amorphous In-Ga-Zn oxide (In:Ga:Zn = 1:1:4), O atom (bonded to 1 In and 3 Zn; 3.77 Å from the defect) at an O vacancy holding one H (charge +1; as H on metal; the missing O was bonded to 2 In and 2 Zn; nearest metals In at 1.9 Å, Zn at 2.0 Å, Zn at 2.2 Å, In at 3.0 Å and Ga at 3.0 Å) by DFT (r2SCAN) (remark: not checked against measurements; a learned potential made the glass; without the cell's charged background, about 0.2 eV higher per unit of positive charge; with the core hole its sign may differ) -> initial-state O 1s binding energy relative to the average for oxygen in the defect-free film 0.05 eV, change in the atom's initial-state O 1s binding energy on introducing the defect 0.37 eV
unmodified iridium (111), ordered monolayer of the alkyne C12H5F17 (R-C≡CH → RCC* + ½ H2, R = 1H,1H,2H,2H-perfluorodecyl), 2.24 molecules per square nanometre, with 1 in the computational cell by BEEF-vdW on rev-vdW-DF2 geometries (remark: not checked against measurements; a thicker slab probably binds a little more strongly) -> reaction energy per molecule relative to the uncoated surface and gas-phase molecules (negative = favorable) -2.03 eV
O vacancy near the interface of SiO₂ on polar Al₀.₂₅Ga₀.₇₅N surfaces, 3.0 Å into the amorphous SiO2 from interface 1, the metal face, (0001), of Al0.25Ga0.75N against SiO2, total charge 0, reaction: Si-Si + H2O → Si-OH + H-Si by hybrid DFT (HSE06) (remark: one path at one site in one model; may include a change elsewhere in the stack; more than one step, with one saddle converged; not checked against measurements) -> reverse energy barrier 2.80 eV
HfSSe (Se-Hf-S from the bottom) on GaSe bilayer in AbbA BaC stacking, stacking written from the bottom layer up, anion sites capitalized, lattice mismatch fully accommodated by strain by rev-vdW-DF2 with spin-orbit coupling (remark: not checked against measurements) -> energy of the top of the valence band measured from the vacuum level on the upper side, at 0.14 of the distance from Γ to K -5.857 eV, fraction of the VBM state localized on layer 1 from the bottom 80 %, fraction of the VBM state localized on layer 2 from the bottom 20 %, M-point conduction-band minimum (CBM) measured from the upper-surface vacuum level -5.138 eV, contribution of layer 1 from the bottom to the conduction band minimum 1 %, contribution of layer 2 from the bottom to the conduction band minimum 99 %
InGaZnO₄ (amorphous, quench rate = 270 K/ps), O atom (neighbours Ga at 1.93 Å (which has 5 O), Zn at 2.03 Å (5 O), In at 2.12 Å (6 O), In at 2.28 Å (6 O)), defect-free, quenched sample 5, rearranged to a lower-energy structure, broadened by 1 eV, energy axis aligned to the experimental ZnO peak by r2SCAN with a full core hole (remark: such values missed their lab check; a learned potential made the glass) -> E_onset (O K-edge, σ = 0.25 Mb) 532.28 eV, absorption-weighted mean photon energy ⟨E⟩ at the O K edge from 528 to 548 eV 538.54 eV, O K-edge XANES peak energy (peak 1 of 2) 534.3 eV, position of the 2nd of 2 oxygen K-edge absorption peaks 539.6 eV
homogeneous gas-phase protolytic reaction between SiI(CH₃)₃ and HI producing SiI₂(CH₃)₂ and CH₄ by transition-state theory with Eckart tunneling on PW6B95-D3(BJ)//ωB97X-D3(BJ) (remark: the same calculation in ωB97M-V missed its lab check on rates) -> common logarithm of the high-pressure limiting rate coefficient in cm³ molecule⁻¹ s⁻¹ at 100 °C -33.8, common logarithm of the high-pressure limiting rate coefficient in cm³ molecule⁻¹ s⁻¹ at 200 °C -29.6, common logarithm of the high-pressure limiting rate coefficient in cm³ molecule⁻¹ s⁻¹ at 300 °C -26.8, common logarithm of the high-pressure limiting rate coefficient in cm³ molecule⁻¹ s⁻¹ at 400 °C -24.8
bare InSb(110) surface, neutral Zn atom on In's site, cell cross-section 1.80 nm² parallel to the surface by rev-vdW-DF2//r2SCAN+rVV10 (remark: r2SCAN+rVV10 missed its lab check) -> energy change on moving the atom from the sixth layer to the top layer 0.22 eV, segregation energy from the 6th to the 2nd atomic layer, negative if favorable 0.12 eV, ΔE_seg from layer 6 to layer 3, negative when the atom prefers layer 3 0.02 eV, fourth-layer segregation energy, referenced to the sixth layer, negative if favourable 0.00 eV
monoclinic Ga₂O₃, C-Be pair (C_{O}–Be_{Ga}), charge +1, at a 4-fold site of Ga, 4-fold site of Ga and a 3-fold site of O, C1 symmetry, local vibrational mode: the 3rd highest of 3, shared by the defect's Be and C by HSE06 at r2SCAN's lattice (remark: its lab check passed, but had no case like this) -> harmonic frequency ω 1023 cm^-1
a-InGaZnO (In:Ga:Zn = 1:4:1), O atom (bonded to 1 In and 2 Ga at 1.83 to 2.07 Å), pristine structure from quench run 8 by HSE06 on r2SCAN geometries (remark: such values missed their lab check; a learned potential made the glass) -> NQCC C_Q for ¹⁷O 6.09 MHz
SiHCl₃ adsorbed on the Si-terminated TaSi₂(101̄2) surface pre-covered by 7.9 Br nm⁻², 1.53 nm² of surface per periodic cell by RPBE//rev-vdW-DF2 (remark: the same calculation in rev-vdW-DF2 missed its lab check on clean surfaces; the surface itself rearranges; the layer has a lower arrangement that the search missed; may include a further rebuilding of the surface) -> ΔE_ads (negative for stable adsorption) 0.18 eV
Mo (No. 229), interstitial I atom (Iᵢ), ground-state configuration, I in 9-fold Mo coordination, matrix Mo forced out of lattice positions, gaseous I2 as iodine reservoir by DFT (r2SCAN) (remark: not checked against measurements; the small cell strains the interstitial, raising its energy) -> heat of solution without zero-point correction 11.01 eV, heat of solution with zero-point correction 11.04 eV
In-Ga-O in the amorphous phase (In:Ga at. ratio 1:1), Ga atom (bonded to 4 O; 3.62 Å from the defect) at an O vacancy holding one H (charge +1; as H on metal; the missing O was bonded to 1 In and 2 Ga; nearest metals Ga at 1.6 Å, In at 2.2 Å, Ga at 2.8 Å, In at 3.4 Å and Ga at 3.6 Å) by LAK on r2SCAN geometries (remark: such values missed their lab check; a learned potential made the glass; includes a lasting rearrangement of the glass) -> C_Q(⁷¹Ga) -18.9 MHz
atomic H on H-precovered Ru(0001) (9.8 H/nm²), 1.02 nm² of surface per periodic cell by r2SCAN+rVV10//rev-vdW-DF2 (remark: the same calculation in rev-vdW-DF2 missed its lab check on clean surfaces) -> E_f [reference species: H₂(g)] -0.63 eV, weakening of adsorption relative to the clean surface (positive if weaker) 0.10 eV
cubic Y2O3 (Ia-3), Al on Y's site next to a vacancy of O, charge +1, spin 1/2, on the Y site with 6 O at a mean 2.28 Å, about C1 symmetry, nucleus: O with 4 Y at 2.21 to 2.35 Å, 2.21 Å from the atom with the most spin by r2SCAN on HSE06 geometries (remark: the sign means little, as η is near 1) -> CQ(¹⁷O) 0.82 MHz
β-N₄Si₃, H-vacancy pair (Hᵢ–V_{N}), N site type: 3 × Si at mean 1.73 Å, spin polarization 1 μB at q = +1 and 0 μB at q = 0, metastable minimum used for q = 0 by DFT (r2SCAN) (remark: one charge is never the lowest (negative U); a lower electronic state was found; such energies were too low in their lab check) -> vertical luminescence energy for conduction-band electron capture, initial defect charge +1 2.22 eV, vertical excitation energy from the defect level to the CBM, initial charge state 0 4.99 eV, vertical photoionization energy for hole emission from charge state +1 2.77 eV
vapor-phase ligand metathesis of SiH₂ClCH₃ with SiH₄ giving SiH₃Cl and SiH₃CH₃ by CCSD(T)//ωB97X-D3(BJ) (remark: not checked against measurements) -> 298 K activation enthalpy for the singlet channel measured from the separated-reactant asymptote 277.9 kJ/mol
S on O's site near the interface of amorphous HfO2 on monolayer MoS2, 1.4 Å into the amorphous HfO2 from interface 2, at a site bonded to 3 Hf by r2SCAN+rVV10 (remark: one site in one model; includes a wider rearrangement of the stack; not converged with the cell's size; an unsure charge correction; its depth differs with its charge; the same calculation in HSE06 missed its lab check) -> U_eff (q = +5) -0.70 eV
Si(100)-(2×1), with one H on each dimer atom, reaction Si-H* + La(iPrCp)3 → Si-La(iPrCp)2* + iPrCpH (ligand exchange on a hydrogen-ended surface), 1.18 nm² cell by r2SCAN+rVV10 -> Δμ⊥ per cell after the step vs. the surface before it (positive outward, any gas product removed) 0.46 e Å
α-cristobalite SiO2(101) with 4.9 NH2 per nm², surface N atom (bonded to 2 H, and to O of the adsorbate; accepting an H bond from N, donating an H bond to N; 0.4 Å above the adsorbate-free surface's top heavy atom) beside reacted atomic O (turned into H2NO (with NH2 from the slab, on Si)), coverage 0.61 per nm² by PBEsol ΔSCF on r2SCAN+rVV10 geometries (remark: its lab check passed, but had no case like this; one of several forms of this termination; the surface is metastable, as it has a lower form; other products may be lower) -> BE(N 1s) relative to E_vac of the surface prior to adsorption (single-line experimental calibration) 404.88 eV
the reaction CH2CNH* → CH2CN* + H* on Al/Ru-terminated RuAl(110) by r2SCAN+rVV10//rev-vdW-DF2 (remark: the same calculation in rev-vdW-DF2 missed its lab check; the slab's lower magnetic state isn't used) -> forward activation barrier from the adsorbed reactant 1.33 eV, apparent activation energy relative to the gas-phase reactant -1.52 eV
a-MgAl₂O₄, reaction Mg-O + HF → Mg-F + H-O of one molecule with one Mg-O bond, lowest identified by screening such bonds by PBE0-D3(BJ) on r2SCAN+rVV10 geometries (remark: barely checked against measurements; a learned potential made the glass; probably about 0.2 eV too low, to judge by coupled cluster on molecules; the search is unsure in glasses with a metal; the molecule may have easier ways to react; the attacked bond doesn't fully break) -> saddle-point energy (isolated molecule + pristine glass taken as zero) -0.36 eV
In-Zn-O in the amorphous phase (In:Zn at. ratio 1:5), O atom (bonded to 4 Zn at 1.88 to 1.99 Å), pristine structure from quench run 5 by HSE06 on r2SCAN geometries (remark: such values missed their lab check; a learned potential made the glass) -> NQCC C_Q for ¹⁷O -1.62 MHz
clean hexagonal La₂O₃(0001), Si atom (in Cl3Si; bonded to 3 Cl, and to O of the surface) of reacted SiCl4 (split into Cl3Si (on La and O) and Cl (on La)), θ = 0.83 nm⁻² by r2SCAN ΔSCF on r2SCAN+rVV10 geometries (remark: not checked against measurements; other products may be lower) -> ΔBE_initial(Si 2p3/2) vs. Si bonded to 4 Cl in SiCl₄(g) -1.03 eV
the reaction Al(CH3)3* → Al(CH3)2* + CH3* on Al-terminated Al3Ta(110) precovered with 8.6 Cl per nm², 1.4 nm² cell by r2SCAN+rVV10//rev-vdW-DF2 (remark: the same calculation in rev-vdW-DF2 missed its lab check on clean surfaces' barriers; the surface itself rearranges; the layer rearranges into a lower form than its reference; the layer has a lower arrangement that the search missed; counts from the reactant's rearranged layer; the top may be too high, as its layer is in a higher form than the reactant's; may include a further rebuilding of the surface; only an estimate, as no saddle converged) -> forward activation barrier from the adsorbed reactant 0.73 eV